DFT results

compound; system; functional; remark; isotropic part of the zinc-67 hyperfine coupling [MHz]; axial hyperfine parameter b(⁶⁷Zn) (where A∥ = a + 2b) [MHz]
wurtzite ZnO; Zn-site vacancy paired with S replacing O, charge +1, spin 1/2, about C1 symmetry, nucleus: Zn with 3 O at 1.92 to 1.93 Å and 1 S at 2.69 Å, 2.69 Å from the atom with the most spin; DD-PBE0 on HSE06 geometries; the isotropic part lacks core polarization; 6.87; 4.13